Computed values

| Compound | Symmetry | System | Theory | Result |
|---|---|---|---|---|
| GeS2 | Ibam | at T = 300 K | r2SCAN+rVV10 | median speed (heat carriers along the best direction) 5.6 km/s; median lifetime (heat carriers along the best direction) 4.6 ps |
| As2CuLa2O2Rh | P-4m2 | at T = 300 K | DFT-r2SCAN | median speed (heat carriers along the worst direction) 1.9 km/s; median lifetime (heat carriers along the worst direction) 13 ps |
| AgF6GaMg | P-31c | at T = 300 K | DFT-r2SCAN | median speed (heat carriers along the worst direction) 1.3 km/s; median lifetime (heat carriers along the worst direction) 4.9 ps |
| Bi2ClNdO4 | P4/mmm | at T = 300 K | DFT-r2SCAN | median speed (heat carriers along the worst direction) 1.0 km/s; median lifetime (heat carriers along the worst direction) 20 ps |
| CrO4W | Cmmm | at T = 600 K | r2SCAN+U | median speed (heat carriers along the best direction) 3.4 km/s; median lifetime (heat carriers along the best direction) 5.3 ps |
| BaRuIrO6 | P312 | at 600 K | DFT-r2SCAN | median speed (heat carriers along the best direction) 1.9 km/s; median lifetime (heat carriers along the best direction) 3.1 ps |
| AuF2 | Immm | at T = 300 K | r2SCAN+rVV10 | median speed (heat carriers along the best direction) 3.6 km/s; median lifetime (heat carriers along the best direction) 6.4 ps |
| SZr2 | Pnnm | at T = 300 K | DFT-r2SCAN | median speed (heat carriers along the best direction) 2.5 km/s; median lifetime (heat carriers along the best direction) 15 ps |
| ClInO | Pmmn | at T = 600 K | r2SCAN+rVV10 | median speed (heat carriers along the worst direction) 1.3 km/s; median lifetime (heat carriers along the worst direction) 22 ps |
| CuO8S2Sr | P-1 | at T = 300 K | DFT-r2SCAN | median speed (heat carriers along the worst direction) 1.4 km/s; median lifetime (heat carriers along the worst direction) 1.9 ps |
| Sc4SeS5 | C2/m | at 600 K | DFT-r2SCAN | median speed (heat carriers along the worst direction) 1.7 km/s; median lifetime (heat carriers along the worst direction) 8.5 ps |
| FeO4Sb | Cmmm | at T = 600 K | r2SCAN+U | median speed (heat carriers along the best direction) 3.5 km/s; median lifetime (heat carriers along the best direction) 3.9 ps |
| BaMg2O8V2 | R-3 | at T = 300 K | DFT-r2SCAN | median speed (heat carriers along the worst direction) 2.1 km/s; median lifetime (heat carriers along the worst direction) 9.2 ps |
| bulk Janus 3R-MoSSe | - | at T = 300 K | r2SCAN+rVV10 | median speed (heat carriers along the best direction) 2.8 km/s; median lifetime (heat carriers along the best direction) 32 ps |
| CrF4Na | P2_1/c | at T = 300 K | r2SCAN+U | median speed (heat carriers along the best direction) 2.5 km/s; median lifetime (heat carriers along the best direction) 2.1 ps |
| AsBa2Ca2OSb | I4mm | at T = 300 K | r2SCAN+rVV10 | median speed (heat carriers along the worst direction) 2.0 km/s; median lifetime (heat carriers along the worst direction) 33 ps |